Calculated properties

Crystal, Case, Method, Remark, Result
CH2 adsorbed on Si-terminated MnP-type RhSi(011) (axes b < a < c) precovered with 8.8 CH3 per nm², surface cell area 1.58 nm², rev-vdW-DF2, the layer has a lower arrangement that the search missed; the search may have missed a lower arrangement of the layer, shortest C–Rh bond length between adsorbate and surface 2.08 Å; longest C-H bond length in the adsorbate 1.10 Å
adsorbed cyclo-CCCH2CHCCHCHCH on the (100) surface of rhodium, -, rev-vdW-DF2, -, "shortest C–Rh bond length between adsorbate and surface 2.00 Å; r_max(C–C), adsorbate-internal bonds 1.53 Å"